DFT results

At the DFT (PBEsol) level, N solute atom at the [1-10]-axis Σ3 symmetric tilt CSL boundary on the (112) plane of bcc Ta (area per solute atom of 0.80 nm²) (remark: the same calculation in r2SCAN missed its lab check) shows an impurity segregation energy at the preferred site with respect to an interstitial position in bulk Ta (negative = exothermic) of -0.42 eV.